formula  space group  functional  remark  result
LiGdGe30Te24Se8  Cm  r2SCAN+rVV10  the magnetic order is undecided  largest atomic moment 7.00 μB; magnetisation 0.05 T; lead of parallel spins over the best other order 0.0 meV per magnetic atom
In$_{3}$Ir$_{3}$Ge$_{4}$  #229  r2SCAN meta-GGA  -  density 10.91 g/cm³; energy above competing phases -57 meV/atom; cohesive energy 4.73 eV/atom; states at Fermi level 0.31 per eV per atom
Al$_{2}$PbO$_{4}$  #40  r2SCAN meta-GGA  -  formation energy -2.71 eV per atom
Ta$_{4}$TlSb$_{11}$O$_{32}$  #1  r2SCAN meta-GGA  -  volume 13.4 Å³ per atom